the Si vacancy near the interface of a SiO2 layer on 4H-SiC(11-20) (in 4H-SiC, 5.3 Å from interface 1, site coordinated by 4 C) was studied in DFT-r2SCAN (remark: one site in one model; the defect moves or rebonds away from this site; the same calculation in HSE06 missed its lab check), where its +2/+1 trap level above the valence band edge of 4H-SiC equals 0.90 eV and its +1/-1 trap level above the valence band edge of 4H-SiC equals 1.38 eV.